At the r²SCAN level, ordered Sc1.5In0.5N [#194] shows a V/N of 15.1 Å³/atom.
According to evGW0 from r2SCAN, La4Zn3O4TeSe2S2 [#119] has an evGW0 direct band gap of 3.04 eV.
According to G0W0@r2SCAN, TlGa5O8F2 [#12] has a calculated G₀W₀ quasiparticle band gap of 2.69 eV.
At the r2SCAN+rVV10 level, KAlTe2 [#15] shows a formation energy of -0.94 eV/atom.
At the r²SCAN level, Zr2CO [#15] shows a net magnetic moment μ of 0.00 μB/atom.
According to r²SCAN, Hf2Tl2C [#194] has a net magnetic moment μ of 0.00 μB/atom.
According to r²SCAN, LaPd5Hg2 [#139] has a net magnetic moment μ of 0.00 μB/atom.
At the r²SCAN level, Ac2Pd6Si [P-3m1] shows an incompressibility of 109 GPa.
According to r²SCAN, TiHg2 [#194] (NSP calculation) has a mass density of 12.34 g/cm³, a crystal binding energy relative to isolated atoms of 1.78 eV/atom and a total density of states (TDOS) at EF of 0.838 per eV per atom.
At the r²SCAN level, Tl4Ru6O19 [#146] shows a formation energy of -0.95 eV/atom.
At the r2SCAN+rVV10 level, RbRa27In24OSe19 [#8] shows a formation energy of -1.45 eV/atom.
At the r2SCAN+rVV10, against HSE06's band edges level, a lithium-on-magnesium substitution in Mg6PdTi5Br36 [#150] shows an acceptor CTL w.r.t. VBM of 0.79 eV and a depth of the defect's deepest level from the nearer band edge of 0.79 eV.
At the r²SCAN level, GaAl3B5 [P-3m1] shows a V/N of 9.9 Å³/atom.
At the HSE level, ScAuSi [#187] shows a calculated electronic band gap of 0.00 eV.
At the a search for surface states (r2SCAN+rVV10) level, MgZnBe2Te4 [#82] shows a semilocal-DFT surface bandgap of 2.31 eV.
At the r²SCAN level, Ba2PdAs [#11] shows a net magnetic moment μ of 0.09 μB/atom.